DFT results

r²SCAN + Boltzmann transport with a constant mean free path gives Ta3S2 (Aem2) (r2SCAN structure, axes c < a < b) (remark: this method missed its lab check; its Fermi surface is small, so slight doping could change this greatly; the bands' parts of the mean Hall coefficient nearly cancel, so unequal scattering could change even its sign; so anisotropic that a polycrystal's value can lie far from the mean) a Hall carrier concentration n<sub>H</sub> at 295 K (from the magnitude of the mean R<sub>H</sub>) of 0.112 ×10²² cm⁻³ and a μ<sub>H</sub>/λ at 295 K (mean free path λ in nm) of 1.97 cm²/Vs.
r²SCAN+SOC + Boltzmann transport with a constant mean free path gives MnP-type IrSi (Pnma) (r2SCAN structure, axes b < a < c) (remark: the same calculation in r2SCAN missed its lab check; the lattice has imaginary phonons at 295 K in one or more functionals; so anisotropic that a polycrystal's value can lie far from the mean) a Hall carrier concentration n<sub>H</sub> at 295 K (from the magnitude of the mean R<sub>H</sub>) of 1.17 ×10²² cm⁻³ and a μ<sub>H</sub>/λ at 295 K (mean free path λ in nm) of 3.07 cm²/Vs.
r²SCAN + Boltzmann transport with a constant mean free path predicts that HfAu3 (Pmmn) (r2SCAN structure, axes a < c < b) (remark: this method missed its lab check; the bands' parts of the mean Hall coefficient nearly cancel, so unequal scattering could change even its sign; so anisotropic that a polycrystal's value can lie far from the mean) has a Hall carrier concentration n<sub>H</sub> at 295 K (from the magnitude of the mean R<sub>H</sub>) of 44.5 ×10²² cm⁻³ and a μ<sub>H</sub>/λ at 295 K (mean free path λ in nm) of 0.0993 cm²/Vs.
r²SCAN + Boltzmann transport with a constant mean free path predicts that monoclinic BaTl<sub>4</sub> (C2/m) (r2SCAN structure, axes b < c < a) (remark: this method missed its lab check; the bands' parts of the mean Hall coefficient nearly cancel, so unequal scattering could change even its sign) has a Hall carrier concentration n<sub>H</sub> at 295 K (from the magnitude of the mean R<sub>H</sub>) of 1.22 ×10²² cm⁻³ and a μ<sub>H</sub>/λ at 295 K (mean free path λ in nm) of 1.88 cm²/Vs.
LAK + Boltzmann transport with a constant mean free path predicts that V3B4 (Immm) (r2SCAN structure, axes a < b < c) (remark: the same calculation in r2SCAN missed its lab check) has a Hall carrier concentration n<sub>H</sub> at 295 K (from the magnitude of the mean R<sub>H</sub>) of 4.40 ×10²² cm⁻³ and a μ<sub>H</sub>/λ at 295 K (mean free path λ in nm) of 1.50 cm²/Vs.
LAK + Boltzmann transport with a constant mean free path gives BaNiO3-type BaZrSe<sub>3</sub> (r2SCAN structure) (remark: the same calculation in r2SCAN missed its lab check; without dispersion, so weakly bound layers or chains may lie too far apart; its Fermi surface is small, so slight doping could change this greatly; it has a gap, or nearly one, in some functional, so may be no metal; the mean Hall coefficient's sign depends on the scattering that is assumed; may not be converged) a Hall carrier concentration n<sub>H</sub> at 295 K (from the magnitude of the mean R<sub>H</sub>) of 0.00180 ×10²² cm⁻³ and a μ<sub>H</sub>/λ at 295 K (mean free path λ in nm) of 11.1 cm²/Vs.
r²SCAN + Boltzmann transport with a constant mean free path predicts that antiperovskite Y<sub>3</sub>AlC (r2SCAN structure) (remark: this method missed its lab check; its Fermi surface is small, so slight doping could change this greatly) has a Hall carrier concentration n<sub>H</sub> at 295 K (from the magnitude of the mean R<sub>H</sub>) of 0.0449 ×10²² cm⁻³ and a μ<sub>H</sub>/λ at 295 K (mean free path λ in nm) of 6.35 cm²/Vs.
PBEsol + Boltzmann transport with a constant mean free path gives hexagonal Hf<sub>5</sub>ZnSb<sub>3</sub> (P6<sub>3</sub>/mcm) (r2SCAN structure) (remark: the same calculation in r2SCAN missed its lab check) a Hall carrier concentration n<sub>H</sub> at 295 K (from the magnitude of the mean R<sub>H</sub>) of 4.10 ×10²² cm⁻³ and a μ<sub>H</sub>/λ at 295 K (mean free path λ in nm) of 0.620 cm²/Vs.
LAK + Boltzmann transport with a constant mean free path predicts that tetragonal Ca<sub>5</sub>Ge<sub>3</sub> (I4/mcm) (r2SCAN structure) (remark: the same calculation in r2SCAN missed its lab check; the structure isn't fully relaxed; its Fermi surface is small, so slight doping could change this greatly) has a Hall carrier concentration n<sub>H</sub> at 295 K (from the magnitude of the mean R<sub>H</sub>) of 0.418 ×10²² cm⁻³ and a μ<sub>H</sub>/λ at 295 K (mean free path λ in nm) of 0.769 cm²/Vs.
PBEsol + Boltzmann transport with a constant mean free path predicts that 4H-Ag (P63/mmc) (r2SCAN structure) (remark: the same calculation in r2SCAN missed its lab check) has a Hall carrier concentration n<sub>H</sub> at 295 K (from the magnitude of the mean R<sub>H</sub>) of 9.58 ×10²² cm⁻³ and a μ<sub>H</sub>/λ at 295 K (mean free path λ in nm) of 0.752 cm²/Vs.
HSE06 + Boltzmann transport with a constant mean free path predicts that antiperovskite La3InN (Pm-3m) (r2SCAN structure) (remark: the same calculation in r2SCAN missed its lab check; without dispersion, so weakly bound layers or chains may lie too far apart) has a Hall carrier concentration n<sub>H</sub> at 295 K (from the magnitude of the mean R<sub>H</sub>) of 1.14 ×10²² cm⁻³ and a μ<sub>H</sub>/λ at 295 K (mean free path λ in nm) of 2.08 cm²/Vs.
r²SCAN + Boltzmann transport with a constant mean free path gives half-Heusler MgNiSb (r2SCAN structure) (remark: this method missed its lab check) a Hall carrier concentration n<sub>H</sub> at 295 K (from the magnitude of the mean R<sub>H</sub>) of 2.86 ×10²² cm⁻³ and a μ<sub>H</sub>/λ at 295 K (mean free path λ in nm) of 2.08 cm²/Vs.
HSE06 + Boltzmann transport with a constant mean free path predicts that hexagonal SrHg<sub>2</sub> (P6/mmm) (r2SCAN structure) (remark: the same calculation in r2SCAN missed its lab check; the lattice has imaginary phonons at 295 K in one or more functionals) has a Hall carrier concentration n<sub>H</sub> at 295 K (from the magnitude of the mean R<sub>H</sub>) of 2.36 ×10²² cm⁻³ and a μ<sub>H</sub>/λ at 295 K (mean free path λ in nm) of 1.58 cm²/Vs.
LAK + Boltzmann transport with a constant mean free path predicts that tetragonal Hf<sub>4</sub>NiP (P4/mcc) (r2SCAN structure) (remark: the same calculation in r2SCAN missed its lab check) has a Hall carrier concentration n<sub>H</sub> at 295 K (from the magnitude of the mean R<sub>H</sub>) of 1.93 ×10²² cm⁻³ and a μ<sub>H</sub>/λ at 295 K (mean free path λ in nm) of 1.78 cm²/Vs.
r²SCAN+SOC + Boltzmann transport with a constant mean free path predicts that LuZn2 (Imma) (r2SCAN structure, axes a < b < c) (remark: the same calculation in r2SCAN missed its lab check) has a Hall carrier concentration n<sub>H</sub> at 295 K (from the magnitude of the mean R<sub>H</sub>) of 6.13 ×10²² cm⁻³ and a μ<sub>H</sub>/λ at 295 K (mean free path λ in nm) of 0.734 cm²/Vs.
r²SCAN + Boltzmann transport with a constant mean free path predicts that rock salt InTe (r2SCAN structure) (remark: this method missed its lab check; without dispersion, so weakly bound layers or chains may lie too far apart) has a Hall carrier concentration n<sub>H</sub> at 295 K (from the magnitude of the mean R<sub>H</sub>) of 1.71 ×10²² cm⁻³ and a μ<sub>H</sub>/λ at 295 K (mean free path λ in nm) of 3.01 cm²/Vs.